Computed values

[r2SCAN+rVV10] clean Si(001)-2×1 with its outermost two layers replaced by Ge, reaction AsH3(g) → AsH2* + H* (dissociative adsorption) at the two atoms of one dimer (bare Ge and bare Ge), 2.36 nm² surface cell (remark: not checked against measurements): adsorption energy before reaction (negative if bound) = -0.85 eV, reaction energy (from the separated reactants to the product) = -1.74 eV
[r2SCAN+rVV10] β-Si3N4(0001) with 6.0 NH2 and 6.0 NH per nm², etch step (*N)2SiF2 + HCOOH(g) → (*N)SiF2(OCHO) + *NH (HCOOH breaking the Si-N back bond; once the site has reacted with 1 HF; the site also has a dative bond to *NH2), 1.50 nm² cell (remark: not checked against measurements): adsorption energy before reaction (negative if bound) = -0.88 eV
[r2SCAN+rVV10] otherwise hydrogen-covered germanium (001)-(2×1) surface, reaction NH3(g) → NH2* + H* (dissociative adsorption) at the two atoms of one dimer (bare Ge and bare Ge), 2.56 nm² surface cell (remark: not checked against measurements): adsorption energy before reaction (negative if bound) = -1.13 eV, reaction energy (from the separated reactants to the product) = -1.15 eV
[rev-vdW-DF2//r2SCAN+rVV10] fluorinated monoclinic HfO2(-111), with 18.3 F per nm², ligand transfer F* + Hacac → acac* + HF, which hands acac to a top Hf atom (originally bonded to 5 F and 3 O), 1.31 nm² cell (remark: not checked against measurements; the starting site has a lower form; the surface is metastable, as it has a lower form): adsorption energy before reaction (negative if bound) = -1.15 eV, reaction energy (from the separated reactants to the separated products) = -0.31 eV
[RPBE//r2SCAN+rVV10] Si(100)-(2×1):H with one H on each dimer atom, etch step (*Si)2SiCl2 + Cl2(g) → (*Si)SiCl3 + *SiCl (Cl2 breaking the Si-Si back bond; once the site has reacted with 1 HCl), 1.18 nm² surface cell (remark: not checked against measurements): adsorption energy before reaction (negative if bound) = 0.17 eV, reaction energy (from the separated reactants to the product) = -1.21 eV, reaction energy (from the separated reactants to the product, at the best site found) = -1.46 eV
[r2SCAN+rVV10] NH2/H-terminated GaN(10-10), with one NH2 per surface Ga and one H per surface N, reaction N-H* + Hf(NMe2)4 → N-Hf(NMe2)3* + HNMe2 (first ligand exchange), 0.99 nm² surface cell (remark: not checked against measurements): adsorption energy before reaction (negative if bound) = -1.21 eV, reaction energy (from the separated reactants to the separated products) = -0.82 eV, reaction energy (from the separated reactants to the separated products, at the best site found) = -0.91 eV, reaction energy (from the separated reactants to the adsorbed products, before desorption) = -1.11 eV, desorption energy of the gaseous product = 0.28 eV
[ωB97M-V//r2SCAN+rVV10 with a CCSD(T) cluster correction] low-cristobalite SiO2(101) with 4.9 single silanol groups per square nanometre, reaction O-SiH2(NEt2)* + NH3 → O-SiH2(NH2)* + HNEt2 (co-reactant's ligand exchange; following O-H* + SiH2(NEt2)2 → O-SiH2(NEt2)* + HNEt2; the grafted Si is bonded to one O of the surface), 1.63 nm² surface cell (remark: not checked against measurements): adsorption energy before reaction (negative if bound) = -0.48 eV, reaction energy (from the separated reactants to the separated products) = 0.13 eV, reaction energy (from the separated reactants to the adsorbed products, before desorption) = -0.36 eV, desorption energy of the gaseous product = 0.49 eV
[RPBE//r2SCAN+rVV10] Mg-substituted GaN(0001) (one Mg at the closest equivalent top-layer position with no bond to the reaction site, surface otherwise H-covered), reaction NH3(g) + CH3* → NH2* + CH4(g) (exchange with a surface group; the molecule's H atom bonds to the surface group's C atom, and the rest of the molecule stays on the surface) at a surface Ga atom, fractional H surface coverage 0.75, Ga-H at a neighbouring site, slab supercell with 1.05 nm² surface area per side (remark: not checked against measurements; other bonds change too; the surface rearranged as it relaxed): adsorption energy before reaction (negative if bound) = 0.27 eV, reaction energy (from the separated reactants to the separated products) = -0.59 eV, reaction energy (from the separated reactants to the adsorbed products, before desorption) = -0.20 eV, desorption energy of the gaseous product = -0.39 eV
[RPBE//r2SCAN+rVV10] InP(110) clean surface, reaction Ga(C2H5)3(g) → Ga(C2H5)2* + C2H5* (dissociative adsorption; Ga(C2H5)2 goes to the P atom and C2H5 to the In atom) at two top atoms that surface each other across a trough (bare In and bare P), 1.47 nm² surface cell (remark: not checked against measurements): adsorption energy before reaction (negative if bound) = 0.01 eV, reaction energy (from the separated reactants to the product) = 0.09 eV
[RPBE//r2SCAN+rVV10] 4H-SiC(0001) with H on all other sites, reaction N2(g) → N2* (addition to dangling bonds; one N atom bonds to each site) at two neighbouring top atoms (bare Si and bare Si), 0.98 nm² surface cell (remark: not checked against measurements; its electronic state is in doubt): adsorption energy before reaction (negative if bound) = 0.04 eV, reaction energy (from the separated reactants to the product) = -0.21 eV
[r2SCAN+rVV10] clean Ge(001)-2×1, reaction BH3(g) → BH2* + H* (dissociative adsorption; BH2 goes to the B atom and H to the Ge atom) at the two atoms of one dimer (bare Ge and bare B), 2.56 nm² cell (remark: not checked against measurements): adsorption energy before reaction (negative if bound) = -2.06 eV, reaction energy (from the separated reactants to the product) = -1.63 eV
[HSE06-D3(BJ)//r2SCAN+rVV10 with a ωB97M-V cluster correction] otherwise hydrogen-covered silicon (001)-(2×1) surface, reaction SiH2Cl2(g) → SiH2Cl* + Cl* (dissociative adsorption; SiH2Cl goes to the P atom and Cl to the Si atom) at the two atoms of one dimer (bare Si and bare P), 2.36 nm² surface cell (remark: not checked against measurements): adsorption energy before reaction (negative if bound) = -0.45 eV
[HSE06-D3(BJ)//r2SCAN+rVV10] bixbyite In2O3(111) after fluorination to 3.4 bridging F atoms per nm², etch step *InF2 + HF(g) → *InF2-F + H (on 1 O) (HF splitting its H-F bond), 1.78 nm² surface cell (remark: not checked against measurements): adsorption energy before reaction (negative if bound) = -1.07 eV, reaction energy (from the separated reactants to the product) = -1.02 eV
[rev-vdW-DF2//r2SCAN+rVV10] β-ZrF4(100), ligand transfer F* + AlCl2(CH3) → Cl* + AlFCl(CH3), which hands Cl to a top Zr atom (originally bonded to 6 F), 1.54 nm² cell (remark: not checked against measurements): adsorption energy before reaction (negative if bound) = -1.36 eV, reaction energy (from the separated reactants to the separated products) = 0.02 eV, reaction energy (from the separated reactants to the adsorbed products, before desorption) = -1.50 eV, desorption energy of the gaseous product = 1.52 eV
[rev-vdW-DF2//r2SCAN+rVV10] otherwise clean GaAs(001)-c(4×4)α, reaction PH3(g) + CH3* → PH2* + CH4(g) (exchange with a surface group; the molecule's H atom bonds to the surface group's C atom, and the rest of the molecule stays on the surface) at a surface Ga atom, a neighbouring As bears H, the dimer is the middle one of its block, 1.28 nm² cell (remark: not checked against measurements): adsorption energy before reaction (negative if bound) = -0.56 eV, reaction energy (from the separated reactants to the separated products) = 0.06 eV, reaction energy (from the separated reactants to the adsorbed products, before desorption) = -0.08 eV, desorption energy of the gaseous product = 0.14 eV
[RPBE//r2SCAN+rVV10] α-AlF3(01-12) at its fivefold-coordinated site, ligand transfer F* + BCl3 → Cl* + BFCl2, which hands Cl to a top Al atom (originally bonded to 5 F), 1.92 nm² surface cell (remark: not checked against measurements): adsorption energy before reaction (negative if bound) = 0.17 eV, reaction energy (from the separated reactants to the adsorbed products, before desorption) = 0.63 eV